Calculated properties

crystal  space group  case  functional  remark  result
hafnium zirconium oxide HfZrO4  No. 7  H interstitial neighboring Sc incorporated on the Hf sublattice (H_{i}–Sc_{Hf}), polar orthorhombic phase, Hf and Zr in alternate (001) planes, charge +1, spin 1/2, about C1 symmetry, nucleus: O with 2 Zr at 2.04 to 2.14 Å and 1 Hf at 2.15 Å, 2.77 Å from the atom with the most spin  DD-PBE0 on HSE06 geometries  -  isotropic ¹⁷O hyperfine constant A_iso -4.53 MHz; electron–nuclear dipolar coupling constant T for ¹⁷O (A∥ = A_iso + 2T) -4.41 MHz; e²qQ/h for ¹⁷O 2.15 MHz; atomic spin population (Voronoi partitioning) 0.023 electrons
Ni-Al compound Ni2Al3  No. 164  bound F–vacancy pair, with the vacancy on the Ni site,, F next to 2 Al  DFT (r2SCAN)  rough, from a coarse k-mesh  Ω_rel 4.3 Å³
intermediate in the aqueous cleavage of the Si-O bond of Si(OH)2-O in the ring Si(OH)2O(SiH2O) (a cluster model of strained SiO2) by two HF  -  3 further explicit waters, etchant at 1 mol/L, its parts already together, associative path; at this point: adduct  B3LYP-D4/C-PCM  -  silicon–oxygen separation along the bond to the leaving group 1.881 angstrom; new Si–F bond length 1.659 angstrom; entering group–reaction centre–leaving group bond angle 173 degrees
amorphous Y2Si2O7  -  reaction Si-O + HF → Si-F + H-O of one molecule with one Si-O bond, at one 1.57 Å bond picked for a low transition state, with the attacked Si bonded to 4 O, and the leaving O to 1 Si and 2 Y at angles of 125° and 140° to the bond, at the transition state  r²SCAN+rVV10  a learned potential made the glass; other bonds change too; the highest of 2 saddles; the attacked bond doesn't fully break  Bader charge on the attacked Si atom 3.24 e; Bader charge of the leaving oxygen -1.55 e; AIM charge on the fluorine atom from the reactant molecule -0.82 e; QTAIM charge of the transferred H atom 0.75 e
amorphous SiO2 with 4.1 OH/nm²  -  band of the torsion of OH bonded to Hf (one mode per cell) at the reacting site before the step O-H* + O-Hf(OH)3* → (O)2Hf(OH)2* + H2O (earlier: HfCl4 binds at O-H and loses Cl as HCl, then H2O replaces the grafted group's Cl with OH, releasing HCl (three times)), 1.5 nm² cell  r²SCAN+rVV10  not checked against measurements; one small patch, and a learned potential made the glass; less sure, as it couples to atoms that were held  IR intensity per cell with the field normal to the surface 0.7 km/mol
amorphous phase of In-Ga-Zn-O with 5:1:3 cation stoichiometry  -  O atom (bonded to 2 In and 2 Ga; to 1 In and 2 Ga without the defect; 3.77 Å from the defect) at an O vacancy holding two H (charge 0; as two H on metals; the missing O was bonded to 2 In and 2 Zn; nearest metals In at 2.1 Å, Zn at 2.3 Å, In at 2.4 Å, Zn at 2.6 Å and Zn at 3.7 Å)  DFT (r2SCAN)  not checked against measurements; a learned potential made the glass; with the core hole its sign may differ  ΔEB(O 1s, initial state) with respect to the pristine-film O average -0.01 eV; O 1s BE shift (initial state only, same atom, defective minus pristine) 0.25 eV
otherwise H-terminated Si(110)  -  band of the Ge-Cl stretch of Cl bonded to Ge (one mode per cell) at the reacting site after the step SiHCl3(g) → SiHCl2* + Cl* (at two bonded surface atoms (bare Ge and bare Ge)), 1.3 nm² cell  DFT (PBEsol)  the product may have lower forms  harmonic vibrational frequency 358 1/cm
AlN(10-10), with one NH2 on each top Al and one H on each top N  -  reaction N-H* + Ti(OiPr)4 → N-Ti(OiPr)3* + iPrOH (first ligand exchange), 0.93 nm² cell  HSE06-D3(BJ)//r²SCAN+rVV10  r2SCAN+rVV10 missed its lab check on barriers; crowded by its periodic images  activation energy Ea measured from the adsorbed state 0.74 eV; transition state energy ETS referenced to the non-interacting reactants -0.56 eV; reverse barrier height measured from the adsorbed product state 0.16 eV
reaction Ta(NH2)(Cp)* → Ta(NH2)* + (Cp)* on N-terminated ε-TaN(10-11)  -  -  optB88-vdW//rev-vdW-DF2  the same calculation in rev-vdW-DF2 missed its lab check; the saddle has no imaginary mode on a rigid slab; the surface itself rearranges  activation energy (Ea) relative to the adsorbed reactant state 2.24 eV
reaction Al(CH3CH(CH2)CH3)(Cp)* → Al(Cp)* + CH3CH(CH2)CH3* on Al-terminated D023-ZrAl3(110)  -  -  RPBE//rev-vdW-DF2  no saddle, as the path falls straight to the products  forward barrier on the proposed reaction coordinate, measured from the adsorbed reactant 0.01 eV
cubic BP  -  Pt interstitial (Pt_{i})  r²SCAN with HSE06 band edges  a lower state may be missing; unreliable, as a larger cell changes the relaxation energy greatly  reorganization energy for electron capture by the q = +1 defect 0.36 eV; mean phonon energy ħω for electron capture at q = +1 38 meV
Ar at the Cu(111)/Ru(0001) coincidence interface  -  substituting on the most compressed Cu site, one solute atom per 0.72 nm², matched at 13:12 surface cells, rotated by 16.1°, Ru strained by -2.7% and -2.7%  DFT (r2SCAN)  not checked against measurements; an idealized interface, with no sites tried inside the Ru  dopant or impurity segregation energy, bulk Cu substitutional site as zero (negative if trapped) 0.15 eV
bare Ru(0001) surface  -  band of the rock of CH3 bonded to C (mixed with the wag of CH2 bonded to C and Zn; the 2nd highest in wavenumber of 4 such; one mode per cell) at the reacting site before the step ZnEt* → Zn* + Et* (earlier: ZnEt2 dissociates at its bond to Et), 1.0 nm² cell  r²SCAN+rVV10  such values missed their lab check in r2SCAN+rVV10  harmonic vibrational frequency 1144 1/cm; harmonic frequency ω of the deuterated analog (D for H) 945 1/cm
amorphous InGaZnO4 (cooled at 3 K/ps)  -  O atom (bonded to 2 In and 1 Zn; to 3 In and 1 Zn without the defect; 3.40 Å from the defect) at interstitial H (charge +1; as a hydroxyl; nearest metals In at 2.6 Å, In at 2.6 Å, In at 2.6 Å, Zn at 2.7 Å and Zn at 3.0 Å)  DFT (r2SCAN)  such values missed their lab check; a learned potential made the glass; the sign means little, as η is near 1  electric quadrupole coupling constant C_Q of the O-17 nucleus -2.95 MHz; electric-field-gradient (EFG) asymmetry η 0.99
tantalum nitride Ta2N  No. 162  C interstitial (C_{i}), C takes a site of N and pushes that atom out, under 1 bar each of CH4 and H2, if no compound forms  RPBE on rescaled r²SCAN geometries  not checked against measurements; the lowest interstitial has a host atom off its site, which may take a high barrier to reach; in the undisturbed crystal it would dissolve less, bind to vacancies more strongly and perhaps move faster  common logarithm of the equilibrium C-to-host atom ratio in solid solution at 100 °C -6.1
Mo3Si  Pm-3n  N migration by the interstitial mechanism  RPBE + harmonic transition-state theory on rescaled r²SCAN geometries and vibrations  not checked against measurements  log₁₀[D(100 °C)/(m² s⁻¹)] -15.4; log₁₀[D(400 °C)/(m² s⁻¹)] -11.6; log₁₀[D(800 °C)/(m² s⁻¹)] -9.8; activation energy for diffusion from the Arrhenius slope at 400 °C 0.64 eV; log₁₀[D₀/(m² s⁻¹)] at 400 °C -6.8
reaction 3 MoO2Br2(g) + (CH3)3CNH2(g) → MoN(s) + 2 MoOBr3(g) + 4 CO(g) + 11/2 H2(g)  -  -  rev-vdW-DF2  this method missed its lab check, putting depositions too far uphill  reaction energy from total electronic energies 8.63 eV; free energy of reaction, ΔGr, at 200 °C and a partial pressure of 1 bar for each gas 2.33 eV; free energy of reaction, ΔGr, at 300 °C and a partial pressure of 1 bar for each gas 1.29 eV; free energy of reaction, ΔGr, at 400 °C and a partial pressure of 1 bar for each gas 0.24 eV
zinc-blende SiGe  F-43m  Cr on Si's site, an ordered alloy, charge -1, spin 3/2, about C3v symmetry, nucleus: Si with 4 Ge at 2.37 to 2.40 Å, 4.07 Å from the atom with the most spin, mean of 3 alike  PBEsol on HSE06 geometries  may be spin-contaminated  atomic spin population (Voronoi partitioning) 0.008 electrons
rock salt PbS  -  Mo incorporated on the Pb sublattice (Mo_{Pb}), in the growth that favours it most, with chemical potentials relative to the elements of -0.3 eV for Mo and 0 eV for Pb  r²SCAN+rVV10 with HSE06 band edges  not checked against measurements  formation energy E_f of the defect with charge +4 for a Fermi level at the top of the valence band 0.64 eV; formation energy E_f of the defect with charge +3 for a Fermi level at the top of the valence band 0.70 eV; formation energy E_f of the defect with charge +2 for a Fermi level at the top of the valence band 0.79 eV; formation energy E_f of the defect with charge +1 for a Fermi level at the top of the valence band 0.90 eV; formation energy with the Fermi level at midgap 1.31 eV
bare monoclinic HfO2(-111)  -  surface O atom (bonded to 2 Hf, and to Al of the adsorbate; level with the adsorbate-free surface's top heavy atom) beside intact adsorbed AlCl3, coverage 0.76 per nm²  PBEsol ΔSCF on r²SCAN+rVV10 geometries  its lab check passed, but had no case like this  O 1s BE (vs. E_vac of the adsorbate-free surface, one-point calibration to experiment) 535.71 eV; O 1s core-level shift with respect to the substrate line 0.06 eV
reaction Ir(Me-amd)(CO)2* → Ir(Me-amd)(CO)* + CO* on Ir(111) precovered with 5.6 CO per nm²  -  1.61 nm² cell, Me-amd: N,N'-dimethylacetamidinate  r²SCAN+rVV10//rev-vdW-DF2  the same calculation in rev-vdW-DF2 missed its lab check on clean surfaces' barriers; the barrier may be too high, as the path starts above the reactants' lowest state  activation energy (Ea) relative to the adsorbed reactant state 0.30 eV; ETS relative to the gas-phase reactant -2.80 eV; TS energy shift, covered minus clean surface, gas-referenced 1.20 eV
c-BN  -  H interstitial neighboring Si incorporated on the B sublattice (H_{i}–Si_{B}), charge +1, spin 1/2, about C3v symmetry, nucleus: Si with 1 H at 1.63 Å and 4 N at 1.70 Å, part of the defect, 1.63 Å from the atom with the most spin  hybrid DFT (HSE06)  this charge is never the stable one  atomic spin population (Voronoi partitioning) 0.032 electrons; integrated s spin density inside the atomic PAW sphere -0.001 electrons; PAW-sphere p spin population of the atom 0.014 electrons; d-projected spin magnetization within the atom's PAW sphere 0.039 electrons
Ge–O bond cleavage in Ge(OH)F2-OSiH3 (a cluster model of SiGe oxide) by HCl in aqueous solution  -  3 further explicit waters, etchant at 1 mol/L, its parts already together, an alternative to the lowest path found, associative path  LC-ωPBE-D3(BJ)/SMD//B3LYP-D4  this method missed its lab check  ΔG‡(25 °C, largest rise from reactants or any earlier minimum) 48.5 kJ mol⁻¹
AlCl3* dissociating to AlCl2* + Cl* on Al/Ni-terminated NiAl(110) at 3.0 Me-amd/nm²  -  1.64 nm² cell, Me-amd: N,N'-dimethylacetamidinate  RPBE//rev-vdW-DF2  the reactant is unbound in this method, so this means little  activation energy (Ea) relative to the adsorbed reactant state 0.24 eV
parallel-aligned van der Waals bilayer of MoSi2N4 with an AbBcBbA bottom layer and a BcCaCcB top layer  -  at -4% biaxial strain, sites lettered from the bottom, anions in capitals  HSE06 on r²SCAN+rVV10 geometries  not checked against measurements  V_top − V_bottom (mean electrostatic potential at each layer's atoms) 76.3 mV
(111)-oriented CoSi2 with a bare surface ending in the atomic planes Si, Co, Si  -  I atom (bonded to Si) of intact adsorbed SiI4, coverage 0.91 per nm²  r²SCAN ΔSCF on r²SCAN+rVV10 geometries  not checked against measurements; at best metastable, as a reacted form is lower; a charge-transfer final state, so the main line may lie higher  ΔBE(I 3d5/2) vs. I bonded to Si in SiI4(g) (adsorbate-free surface work function Φ added) -1.77 eV; I 3d5/2 BE shift due to final-state effects, referenced to I bound to Si in SiI4 vapor (WF of the adsorbate-free surface added to the BE) -2.31 eV
gas-phase conversion of SiH2I2 to SiH2IOCH2CH3 via protonolysis by CH3CH2OH with release of HI  -  -  PW6B95-D3(BJ)//ωB97X-D3(BJ)  the same calculation in ωB97M-V missed its lab check on activation energies  Δ‡H at 298 K (singlet PES, referenced to separated reactants) 18.8 kJ mol⁻¹
NiSi thermal ALD (allyl(cyclopentadienyl)nickel pulse, then SiH4 pulse) on the Ni/Si-terminated (010) face of NiSi, axes b < a < c  -  doses: 10 Pa for 2 s then 100 Pa for 10 s, with 5 s purges  a mean-field microkinetic model on optB88-vdW//rev-vdW-DF2 (worse than guessing on published processes)  this model missed its lab check; growth from the precursor alone may be false; the precursor already loosens a ligand as it lands; the model has no sink for the precursor's carbon, so any that stays limits growth; saturation is unsure, as dense layers rebuild the surface; no growth of NiSi, with solid SiC favoured; that may be false, as this functional puts deposition too far uphill; a gap in growth may be false, as a full layer can jam in the model  net Ni deposition per ALD cycle at 200 °C 0.14 atoms/nm²; net Si deposition per ALD cycle at 200 °C 0.28 atoms/nm²; net Ni deposition per ALD cycle at 400 °C 0.00 atoms/nm²; net Si deposition per ALD cycle at 400 °C 0.00 atoms/nm²
gas-phase ligand-exchange reaction SiHCl2CH3 + Al(CH3)3 → SiCl2(CH3)2 + AlH(CH3)2  -  -  r²SCAN-D4//ωB97X-D3(BJ)  not checked against measurements  molar reaction enthalpy ΔrH at T = 298 K -13.3 kJ mol⁻¹
α-AlF3(11-20)  -  reaction AlI2* + F* + HI(g) → AlI3* + HF(g) at a top Al atom (originally bonded to 5 F), 1.39 nm² cell  ωB97M-V//r²SCAN+rVV10  not checked against measurements; a state may be metastable  energy change on ligand uptake 1.25 eV
gaseous MoH(C2H5)CpI(CO)2  -  -  ωB97X-D3(BJ)  -  total dipole moment 5.54 D
amorphous phase of GeS2  -  reaction S-S + HBr → S-Br + H-S of one molecule with one S-S bond, at one 2.06 Å bond picked as typical, with the attacked S bonded to 1 S and 1 Ge, and the leaving S to 1 S and 1 Ge at an angle of 94° to the bond  r²SCAN on r²SCAN+rVV10 geometries  the same calculation in r2SCAN+rVV10 missed its lab check on reaction energies; a learned potential made the glass  energy of reaction from the separated gas molecule and glass, negative when energetically favored 0.37 eV